DFT results

According to PET-OMat-S (machine-learned potential), the point defect Hf_Ca in CaO4Ti2 (space group No. 63) (1 in every 6 substituted) has a substitution energy of 1.61 eV.
According to HSE, Ga4Ir2Sc3(110) (space group No. 12) (slab thickness = 7.8 Å) has a work function of 4.25 eV.
At the r2SCAN+SOC level, the point defect Mo_Nb (14-fold site) in Nb3Ta4V (space group No. 123) (1 in every 12 substituted) shows a substitution energy of -0.36 eV.
According to HSE, the point defect Te_S in CuAu-ordered AlCuS2 (1 in every 32 substituted) has a substitution energy of 1.42 eV.
At the HSE level, the point defect Sn_Ga in Ga2S2Se (space group No. 109) (1 in every 12 substituted) (remark: doubtful: it includes the strain energy of another functional's geometry) shows a substitution energy of 1.97 eV.
According to PBEsol+DMFT, Co2GeSc2Si (space group No. 99) has a largest lasting moment of a d shell in the paramagnet of 0.149 μB, a largest instantaneous moment of a d shell of 1.398 μB and a mass enhancement of the quasiparticles of 1.157.
According to GGA-PBEsol, CN2O2Y2(11-20) (space group No. 164) (slab thickness = 5.5 Å) has an ionization energy of 4.45 eV.
At the mBEEF level, Al5AsGa3N7 (space group No. 8) shows a density of states within about 0.4 eV of the Fermi level of 0.026 states/eV per atom.
At the MACE-MPA-0 (machine-learned potential) level, S2SeTe2Zn5 (space group No. 119) shows a bulk modulus of 51 GPa.
At the GGA-PBEsol level, the (100) surface of Cr2AlB2 (space group Cmmm) (8.7 Å film) shows a density of states within about 0.2 eV of the Fermi level of 0.508 states/eV per atom, a spin polarisation near the Fermi level of 40.78 % and a largest spin moment on one atom of 1.816 μB.
At the GGA-PBEsol level, AgSeY2(001) (space group No. 63) (slab thickness = 6.2 Å) shows a density of states within about 0.2 eV of the Fermi level of 0.847 states/eV per atom.
According to r²SCAN, the (110) surface of Ca2PtAu (space group P4/mmm) (12.4 Å film) (remark: doubtful) has a density of states within about 0.2 eV of the Fermi level of 0.433 states/eV per atom.